Calculated properties

HSE06-D3(BJ)//r2SCAN+rVV10 with a ωB97M-V cluster correction run on α-quartz SiO2(10-10) with 7.6 vicinal silanols per nm², etch step (*O)3Si(OH) + HCl(g) → (*O)3SiCl + H2O(g) (HCl replacing OH), 1.31 nm² cell (remark: not checked against measurements) finished: energy change on adsorption of the intact reactant (negative if bound) = -0.41 eV, ΔE_rxn with reactants and products at infinite separation = 0.59 eV, energy of the adsorbed products relative to the separated reactants = -0.03 eV, desorption energy E_des of the volatile product = 0.62 eV
ωB97X-D3(BJ) run on gaseous Sr(OH)⁻, singlet, anion of: hydroxostrontium finished: r(Sr-O) = 2.184 Å
r2SCAN+rVV10 run on α-Al2O3 (0001) (hydroxylated, bridging OH: 15.3 nm⁻²), O atom (in C8H11O2Si; bonded to C and Si; accepting an H bond from O; one of 2 alike) of the adsorbed product of the step O-H* + SiPh(OMe)3 → O-SiPh(OMe)2* + MeOH, θ = 0.73 nm⁻² (remark: the product may have lower forms) finished: interatomic distance between bonded O and C atoms = 1.42 Å, interatomic distance between bonded O and Si atoms = 1.65 Å, acceptor···H separation in the H bond accepted from O–H = 1.77 Å, Δz above the uppermost heavy atom of the adsorbate-free surface = 2.4 Å
HSE06 run on B-Nb2O5, substitutional ruthenium on the niobium site (remark: less sure for a partly filled d or f shell; the host's gap is unsure) finished: (-2/-3) CTL above the VBM = 3.63 eV, (-2/-3) CTL below the CBM = 0.54 eV